Simulation summary

With DFT-r2SCAN, we obtain for CuLa2Rh (Amm2, #38) a zz component of the Rh electric-field-gradient tensor in its principal axis system of -7.75 ×10²¹ V/m², an EFG asymmetry parameter η at the Rh site of 0.17, a zz component of the Cu electric-field-gradient tensor in its principal axis system of -3.89 ×10²¹ V/m², an EFG asymmetry parameter η at the Cu site of 0.51, a magnitude of CQ(Cu) of 20.7 MHz and a highest Cu NQR frequency of 10.8 MHz.

With DFT-r2SCAN, we obtain for GeTi2 (I4/mcm, #140) a zz component of the Ti electric-field-gradient tensor in its principal axis system of -0.88 ×10²¹ V/m², an EFG asymmetry parameter η at the Ti site of 0.65, a magnitude of CQ(Ti) of 5.26 MHz, a highest Ti NQR frequency of 1.08 MHz, a zz component of the Ge electric-field-gradient tensor in its principal axis system of 12.1 ×10²¹ V/m² and an EFG asymmetry parameter η at the Ge site of 0.00.

With r2SCAN+U, we obtain for CuMnO8Pu2 (Cmmm, #65) a zz component of the Cu electric-field-gradient tensor in its principal axis system of -7.92 ×10²¹ V/m², an EFG asymmetry parameter η at the Cu site of 0.98, a magnitude of CQ(Cu) of 42.1 MHz, a highest Cu NQR frequency of 24.2 MHz, a zz component of the Mn electric-field-gradient tensor in its principal axis system of -3.61 ×10²¹ V/m² and an EFG asymmetry parameter η at the Mn site of 0.47.

With DFT-r2SCAN, we obtain for FePt2Cu (P4/mmm) a zz component of the Fe electric-field-gradient tensor in its principal axis system of 1.12 ×10²¹ V/m², an EFG asymmetry parameter η at the Fe site of 0.00, a zz component of the Cu electric-field-gradient tensor in its principal axis system of -0.50 ×10²¹ V/m², an EFG asymmetry parameter η at the Cu site of 0.00, a magnitude of CQ(Cu) of 2.66 MHz and a highest Cu NQR frequency of 1.33 MHz.

With DFT-r2SCAN, we obtain for B6VY2 (P6/mmm, #191) a zz component of the B electric-field-gradient tensor in its principal axis system of -1.04 ×10²¹ V/m², an EFG asymmetry parameter η at the B site of 0.18, a magnitude of CQ(B) of 1.02 MHz and a highest B NQR frequency of 0.512 MHz.

Calculations on NdPt3 (Pm-3m) with DFT-r2SCAN yield a zz component of the Nd electric-field-gradient tensor in its principal axis system of 0.00 ×10²¹ V/m².

Calculations on Zr5Ga2Sn2 (Cmce) with DFT-r2SCAN yield a zz component of the Ga electric-field-gradient tensor in its principal axis system of 3.02 ×10²¹ V/m², an EFG asymmetry parameter η at the Ga site of 0.21, a magnitude of CQ(Ga) of 12.5 MHz, a highest Ga NQR frequency of 6.29 MHz, a zz component of the Sn electric-field-gradient tensor in its principal axis system of 13.6 ×10²¹ V/m² and an EFG asymmetry parameter η at the Sn site of 0.23.

With DFT-r2SCAN, we obtain for Co3Mn (I4/mmm, #139) a zz component of the Mn electric-field-gradient tensor in its principal axis system of -0.60 ×10²¹ V/m², an EFG asymmetry parameter η at the Mn site of 0.00, a magnitude of CQ(Mn) of 4.82 MHz and a highest Mn NQR frequency of 1.44 MHz.